[GGA-PBE] In6Se5S, sheet, +1% biaxial strain in its plane: mean electron effective mass = 0.19 electron masses
[GGA-PBEsol] zirconium titanate (ZrTiO4) in Cmmm, +0.5% isotropic strain within the (001) plane (remark: doubtful): mean electron effective mass = 0.90 electron masses